Calculated properties

| compound | symmetry | method | remark | result | experiment |
|---|---|---|---|---|---|
| ludwigite Ni₅SnO₄(BO₃)₂ | - | r2SCAN+U and HSE06 | - | electronic permittivity 3.88; ionic permittivity 4.58; refractive index 1.97; birefringence 0.054; reflectance below the gap 0.107; electronic polarisability 20.5 Å³ per formula unit | - |
| Ag2GeTeO6 | R3 | r²SCAN | - | electronic permittivity 4.38; ionic permittivity 6.57; refractive index 2.09; birefringence 0.005; reflectance below the gap 0.125; electronic polarisability 16.3 Å³ per formula unit | - |
| orthorhombic BaPr₂Ti₃O₁₀ (barium praseodymium titanium oxide) | No. 63 | HSE06 | - | electronic permittivity 4.55; refractive index 2.13; birefringence 0.075; reflectance below the gap 0.131; electronic polarisability 27.4 Å³ per formula unit | - |
| rhombohedral Cs₃(B₁₂H₁₂)Br | No. 166 | HSE06 | - | electronic permittivity 2.83; refractive index 1.68; birefringence 0.002; reflectance below the gap 0.065; electronic polarisability 34.0 Å³ per formula unit | - |
| 2H-barium nickelate | No. 194 | r2SCAN+U | - | electronic permittivity 5.50; refractive index 2.34; birefringence 0.682; reflectance below the gap 0.162; electronic polarisability 9.46 Å³ per formula unit; highest polar longitudinal frequency 668 cm-1 | - |
| rhombohedral Y₃MoO₆ (yttrium molybdenum oxide) | No. 148 | HSE06 | - | electronic permittivity 3.91; refractive index 1.98; birefringence 0.019; reflectance below the gap 0.108; electronic polarisability 16.7 Å³ per formula unit | - |
| PbP7 | P21/c | HSE06 | - | electronic permittivity 11.0; refractive index 3.32; birefringence 0.174; reflectance below the gap 0.289; electronic polarisability 33.1 Å³ per formula unit | - |
| tetragonal Ba₂ZnF₆ (barium zinc fluoride) | No. 139 | r²SCAN | - | electronic permittivity 2.52; ionic permittivity 12.9; refractive index 1.59; birefringence 0.011; reflectance below the gap 0.051; electronic polarisability 10.9 Å³ per formula unit | - |
| monoclinic CrSn(SO₄)₂ | No. 12 | r2SCAN+U and HSE06 | has imaginary modes | electronic permittivity 3.10; refractive index 1.76; birefringence 0.027; reflectance below the gap 0.076; electronic polarisability 15.9 Å³ per formula unit; highest polar longitudinal frequency 1285 cm-1 | - |
| monoclinic Ti₄O₃F₉ | No. 5 | PBEsol+U | has imaginary modes | electronic permittivity 4.18; refractive index 2.04; birefringence 0.663; reflectance below the gap 0.118; electronic polarisability 27.9 Å³ per formula unit; highest polar longitudinal frequency 926 cm-1 | - |
| Cu2NiF6 | C2/m | HSE06 | - | electronic permittivity 2.52; refractive index 1.59; birefringence 0.094; reflectance below the gap 0.051; electronic polarisability 8.09 Å³ per formula unit | - |
| orthorhombic SbP₃O₉ | No. 20 | HSE06 | - | electronic permittivity 2.91; refractive index 1.70; birefringence 0.024; reflectance below the gap 0.068; electronic polarisability 16.0 Å³ per formula unit | - |
| monoclinic CsCrV₂O₇ (cesium chromium vanadium oxide) | No. 13 | HSE06 | - | electronic permittivity 4.12; refractive index 2.03; birefringence 0.243; reflectance below the gap 0.116; electronic polarisability 17.9 Å³ per formula unit | - |
| rhombohedral BaNi₄O₈ (barium nickel oxide) | No. 166 | r2SCAN+U and HSE06 | - | electronic permittivity 5.71; ionic permittivity 4.94; refractive index 2.39; birefringence 0.963; reflectance below the gap 0.168; electronic polarisability 25.9 Å³ per formula unit | - |
| TlCoF3 | Pm-3m | r2SCAN+U and HSE06 | - | electronic permittivity 3.18; ionic permittivity 12.0; refractive index 1.78; birefringence 0.000; reflectance below the gap 0.079; electronic polarisability 7.11 Å³ per formula unit | - |
| triclinic TiF₄ (titanium tetrafluoride) | No. 2 | HSE06 | - | electronic permittivity 2.32; refractive index 1.52; birefringence 0.104; reflectance below the gap 0.043; electronic polarisability 4.67 Å³ per formula unit | - |
| dolomite-type barium titanium borate | No. 148 | r²SCAN | - | electronic permittivity 3.82; ionic permittivity 12.9; refractive index 1.95; birefringence 0.230; reflectance below the gap 0.104; electronic polarisability 13.9 Å³ per formula unit | - |
| monoclinic Sr₂V₃O₉ (strontium vanadium oxide) | No. 9 | r2SCAN+U and HSE06 | - | electronic permittivity 3.86; ionic permittivity 9.54; refractive index 1.96; birefringence 0.043; reflectance below the gap 0.106; electronic polarisability 21.6 Å³ per formula unit | - |
| CsK2Sb | Fm-3m | HSE06 | - | electronic permittivity 6.11; refractive index 2.47; birefringence 0.000; reflectance below the gap 0.180; electronic polarisability 23.5 Å³ per formula unit | refractive index = 0.717 (at 206 nm) |
| orthorhombic K₃TaS₄ (potassium tantalum sulfide) | No. 62 | HSE06 | - | electronic permittivity 3.49; refractive index 1.87; birefringence 0.028; reflectance below the gap 0.091; electronic polarisability 24.8 Å³ per formula unit | - |
| AlNbO4 | P2/c | HSE06 | - | electronic permittivity 4.39; refractive index 2.09; birefringence 0.166; reflectance below the gap 0.125; electronic polarisability 7.62 Å³ per formula unit | - |
| chalcopyrite ZnSnN2 | I-42d | r²SCAN | - | electronic permittivity 8.26; ionic permittivity 5.09; refractive index 2.87; birefringence 0.001; reflectance below the gap 0.234; electronic polarisability 9.10 Å³ per formula unit | - |
| rhombohedral Ir₂S₃ (iridium(III) sulfide) | No. 167 | HSE06 | - | electronic permittivity 13.3; refractive index 3.64; birefringence 0.082; reflectance below the gap 0.324; electronic polarisability 15.7 Å³ per formula unit | - |
| rhombohedral ZrS₂ (zirconium disulfide) | No. 166 | HSE06 | - | electronic permittivity 7.08; refractive index 2.66; birefringence 0.798; reflectance below the gap 0.206; electronic polarisability 11.2 Å³ per formula unit | ZrS2 (CdI2 type, P-3m1): electronic permittivity = 9.23 (in the basal plane, 298 K, infrared reflectance); ZrS2 (P-3m1): refractive index = 3.14 (at 589 nm, middle principal value) |
| RbLiCl2 | Cmcm | r2SCAN and r2SCAN+rVV10 | - | electronic permittivity 2.42; ionic permittivity 5.31; refractive index 1.55; birefringence 0.005; reflectance below the gap 0.047; electronic polarisability 7.97 Å³ per formula unit | - |
| hexagonal La₃WO₆(BO₃) | No. 173 | r²SCAN | - | electronic permittivity 4.21; ionic permittivity 14.2; refractive index 2.05; birefringence 0.023; reflectance below the gap 0.119; electronic polarisability 23.4 Å³ per formula unit | - |
| ZrSe2 | P21/m | HSE06 | - | electronic permittivity 10.5; refractive index 3.24; birefringence 0.370; reflectance below the gap 0.279; electronic polarisability 12.9 Å³ per formula unit | - |
| rhombohedral CaNiPd₃O₈ (calcium nickel palladium oxide) | No. 166 | r2SCAN+U and HSE06 | - | electronic permittivity 5.44; ionic permittivity 3.58; refractive index 2.33; birefringence 0.900; reflectance below the gap 0.160; electronic polarisability 24.8 Å³ per formula unit | - |
| rhombohedral Rb₄CdBr₆ (rubidium cadmium bromide) | No. 167 | HSE06 | - | electronic permittivity 2.80; refractive index 1.67; birefringence 0.001; reflectance below the gap 0.064; electronic polarisability 35.0 Å³ per formula unit | - |
| triclinic V₄Mo₂O₁₃ (vanadium molybdenum oxide) | No. 1 | HSE06 | - | electronic permittivity 5.18; refractive index 2.28; birefringence 0.288; reflectance below the gap 0.152; electronic polarisability 32.7 Å³ per formula unit | - |
| tetragonal DyAgTe₂ (dysprosium silver telluride) | No. 113 | HSE06 | - | electronic permittivity 9.27; refractive index 3.04; birefringence 0.129; reflectance below the gap 0.256; electronic polarisability 20.3 Å³ per formula unit | - |
| A-type praseodymium(III) oxide | - | r²SCAN | - | electronic permittivity 4.42; ionic permittivity 16.4; refractive index 2.10; birefringence 0.034; reflectance below the gap 0.126; electronic polarisability 10.2 Å³ per formula unit | - |